{"compound": "W3MoS6Se2", "space_group": "P-6m2, no. 187", "system": "neutral Se vacancy defect, 36-atom cell, from the pure elements", "method": "DFT-LDA", "remark": "doubtful: it includes the strain energy of another functional's geometry", "defect formation enthalpy ΔHf [eV]": 2.9}
{"compound": "Au3Cu2", "space_group": "I4/mmm, no. 139", "method": "HSE06 hybrid DFT", "remark": "doubtful", "D(E) averaged from about 0.4 eV below to about 0.4 eV above EF [states/eV per atom]": 0.209}
{"compound": "Ti3AlC2 MAX phase", "method": "DFT (PBEsol)", "D(E) averaged from about 0.4 eV below to about 0.4 eV above EF [states/eV per atom]": 0.325}
{"compound": "RbLiCdS2", "space_group": "C2/m, no. 12", "system": "neutral S vacancy defect (5-fold site), 30-atom cell, from the pure elements", "method": "rev-vdW-DF2", "remark": "doubtful: it includes the strain energy of another functional's geometry", "defect formation enthalpy ΔHf [eV]": 3.0}
{"compound": "Zr4RuPd", "space_group": "P4/mmm, no. 123", "system": "neutral Pd vacancy defect, 24-atom cell", "method": "HSE06 hybrid DFT", "D(E) averaged from about 0.4 eV below to about 0.4 eV above EF [states/eV per atom]": 0.647}
{"compound": "TaNbAsP", "space_group": "Cm", "method": "PET-MAD-S 1.6 (machine-learned potential)", "speed of sound (shear waves, polycrystal) [km/s]": 3.241, "Debye temperature (elastic) [K]": 419.4}
{"compound": "La2Rh3Ge (10-10)", "space_group": "P6_3/mmc, no. 194", "system": "4.9 Å film", "method": "HSE06 hybrid DFT", "workfunction [eV]": 2.7}
{"compound": "Co4AgSe8", "space_group": "I-4m2, no. 119", "system": "neutral Ag on the Co site, 26-atom cell", "method": "r2SCAN meta-GGA", "mean radial shift ⟨Δr⟩ of the defect's first neighbours (negative if inward) [Å]": 0.214, "largest atomic shift in the host crystal [Å]": 0.262}
{"compound": "CuPt-ordered In2PAs (11-20)", "system": "4.2 Å film", "method": "WC", "electron affinity χ [eV]": 3.4}
{"compound": "PuRu2", "space_group": "Fd-3m", "system": "neutral Ru-on-Pu antisite, 24-atom cell, Ru-rich", "method": "DFT (PBEsol)", "remark": "doubtful", "defect formation enthalpy ΔHf [eV]": 1.8}
{"compound": "In2GaAs2Sb", "space_group": "Pmm2, no. 25", "method": "HSE06 hybrid DFT", "remark": "doubtful: the cell isn't fully relaxed", "calculated max. energy gap near EF [eV]": 0.241, "calculated HOMO-LUMO gap [eV]": 0.241}
{"compound": "2H-NbS2", "space_group": "P6_3/mmc, no. 194", "system": "Gd-on-Nb substitution, 1 in 8", "method": "PET-OMat-S (machine-learned potential)", "remark": "doubtful: it includes the strain energy of another functional's geometry", "substitution energy E_sub [eV]": 0.3}